DFT results

Ti2Cu5Ni5 (Pmmm) (superlattice, 1/1 stacking) was studied in MACE-MPA-0 (machine-learned potential), where its bulk modulus B equals 157 GPa.

Ca2SnPbAsP (Pm) (superlattice, 2/2 stacking) was studied in r2SCAN, where its bulk modulus B equals 46 GPa.

ordered Mo0.5W0.5 (P4/nmm) (superlattice, 4/4 stacking) was studied in r2SCAN, where its bulk modulus B equals 296 GPa.

MoWAg2CuAl3 (Pm) (superlattice, 2/2 stacking) was studied in EAM (force field), where its bulk modulus B equals 95 GPa.

Mg3ZnSe4 (P-43m) was studied in PBEsol, where its bulk modulus B equals 52 GPa.

Rh2Cu3Ni3 (Pmmm) (superlattice, 1/1 stacking) was studied in PET-OMat-S (machine-learned potential), where its bulk modulus B equals 181 GPa.

Within MACE-MPA-0 (machine-learned potential), LaFeAl3 (Pm-3m) is found to have a bulk modulus B of 79 GPa.

Within r2SCAN, ordered PbSe0.5S0.5 (R-3m) (superlattice, 1/1 stacking) is found to have a bulk modulus B of 55 GPa.

Within SevenNet-l3i5 (machine-learned potential), TaMoRh2 (P4/mmm) (superlattice, 1/1 stacking) is found to have a bulk modulus B of 276 GPa.

Within MACE-MPA-0 (machine-learned potential), CrFeCoRu (Pmm2) (superlattice, 2/2 stacking) is found to have a bulk modulus B of 188 GPa.

Within PET-OMat-S (machine-learned potential), Fe4RbKSe4 (P4/nmm) (2 + 2 superlattice) is found to have a bulk modulus B of 22 GPa.

Within LDA, nickel disilicide (Fm-3m) is found to have a bulk modulus B of 163 GPa.

Within PET-MAD-S 1.6 (machine-learned potential), Zr2WGe2 (P4/mbm) is found to have a bulk modulus B of 142 GPa.

FePtMn2Co2Ni2 (Amm2) (superlattice, 1/1 stacking) was studied in SevenNet-0 (machine-learned potential), where its bulk modulus B equals 114 GPa.

TiCo2As2 (P-3m1) was studied in SevenNet-l3i5 (machine-learned potential), where its bulk modulus B equals 119 GPa.

Within MACE-MPA-0 (machine-learned potential), TiTaRuNi3 (R3m) is found to have a bulk modulus B of 214 GPa.

Co3Pt (Pmmn) was studied in PET-OMat-S (machine-learned potential), where its bulk modulus B equals 112 GPa.

Experimentally, AlB2 (P6/mmm) has a bulk modulus of 170 GPa. AlB2 (P6/mmm) was studied in PET-OMAD-S (machine-learned potential), where its bulk modulus B equals 185 GPa.

Sr2Fe2As2N (C2/m) was studied in PET-OMat-S (machine-learned potential), where its bulk modulus B equals 60 GPa.

SrZn2Bi2 (I4/mmm) was studied in PET-OMat-S (machine-learned potential), where its bulk modulus B equals 44 GPa.

Within PBEsol, SrCaAg2P2 (P-3m1) is found to have a bulk modulus B of 67 GPa.

Within SevenNet-l3i5 (machine-learned potential), ordered HfTiTe1.5Se1.5 (P-1) (superlattice, 2/2 stacking) is found to have a bulk modulus B of 42 GPa.

ordered InAs0.5P0.5 (P4/mmm) (superlattice, 1/1 stacking) was studied in SOGGA, where its bulk modulus B equals 81 GPa.

Within PET-OMat-S (machine-learned potential), ordered Mo0.5W0.5Al5 (P312) (superlattice, 1/1 stacking) is found to have a bulk modulus B of 143 GPa.